DFT results

[r²SCAN] amorphous Ga-Zn oxide (Ga:Zn = 1:2), Zn atom (bonded to 4 O; 3.96 Å from the defect) at an O vacancy with one H 3.8 Å away (charge -1; as H on metal; the missing O was bonded to 2 Ga and 1 Zn; the metals nearest to the vacant site are Zn at 1.7 Å, Ga at 1.8 Å, Zn at 2.1 Å, Zn at 2.4 Å and Zn at 2.8 Å) (remark: such values missed their lab check; a learned potential made the glass; metals trap two of the electrons, and in HSE06 such forms are almost never as stable as charge +1): quadrupole coupling C_Q of ⁶⁷Zn = 15.9 MHz, field-gradient asymmetry η = 0.59